Simulation summary

With PBEsol, we obtain for Ba2Y2O5 (C2/m, No. 12) an arithmetic mean of the Voigt and Reuss shear moduli of 44.00 GPa, an E_Hill of 116.3 GPa, a Poisson's ratio from the Hill-averaged bulk and shear moduli of 0.322, a polycrystalline longitudinal sound velocity of 5.391 km/s, a transverse sound velocity vt of the polycrystalline aggregate of 2.764 km/s and a ΘD (elastic) of 358.1 K.

With HSE06, we obtain for Cd2Zn3Te5 (R3m) a calculated maximum bandgap in the neighbourhood of the Fermi energy of 1.695 eV and a calculated highest occupied to lowest unoccupied eigenvalue gap of 1.695 eV. Experiment gives Cd0.4Zn0.6Te (alloy, zincblende, F-43m) an optical gap of 1.7 eV (film, direct, thermally evaporated, annealed at 400 C in Ar, UV-VIS-NIR spectroscopy).

With r²SCAN, we obtain for a neutral W vacancy in Zr3WC4 (R-3m, No. 166) (supercell size: 32 atoms) a D(E) averaged from about 0.4 eV below to about 0.4 eV above EF of 0.240 states/eV per atom.

Calculations on CdBe2S3 (Cc, No. 9) with HSE06 yield an average distance between S and its 2 nearest neighbours of 2.123 Å.

With BLYP+D3, we obtain for a Ba2Ag2Sn(010) slab (C2/c, No. 15) (6.3 Å slab) a calculated E_gap of 0.00 eV.

With PBEsol, we obtain for the (010) surface of Sc3Co2Si4 (C2/m) (3.9 Å film) an E_surf of 1.95 J/m2.

Calculations on a NaPSe3(100) slab (P-1, No. 2) (11.8 Å slab) with PBEsol yield an ionization potential (IP) of 5.48 eV.

Calculations on a two-dimensional structure of In2TeSe (P-3m1, No. 164) (2-layer slab) with r²SCAN+rVV10 yield an ionization potential (IP) of 5.76 eV.

With PBEsol, we obtain for MgCuInTe3 (Cm, No. 8) a K0 of 45 GPa.

Calculations on Zr4IrGa (I422, No. 97) with r²SCAN-L (remark: doubtful: it includes the strain energy of another functional's geometry) yield a formation energy from the elements of -0.57 eV per atom.

Calculations on a Bi3AsSe3(010) slab (P21/m, No. 11) (8.4 Å slab) with HSE12s yield an ionization potential (IP) of 5.32 eV.

With rMS-RPBEl, we obtain for a Lu2Au2In(100) slab (P4/mbm, No. 127) (11.6 Å slab) (remark: doubtful: it includes the strain energy of another functional's geometry) an E_surf of 1.37 J/m2.

Calculations on a Sr2PtH6(110) slab (Cmce, No. 64) (10.2 Å slab) with TASK yield an E_vac − E_CBM of 0.93 eV.

Calculations on K2BaMgP2O8 (P-3m1, No. 164) with r²SCAN yield a lattice parameter a of 5.425 Å and a lattice parameter c of 7.220 Å.

Calculations on a D022-TiNi3(100) slab (7.1 Å slab) with TM (remark: doubtful: it includes the strain energy of another functional's geometry) yield an E_surf of 3.02 J/m2.

With optB88-vdW, we obtain for MoReSn2S8 (P1, No. 1) a D(E) averaged from about 0.4 eV below to about 0.4 eV above EF of 0.334 states/eV per atom.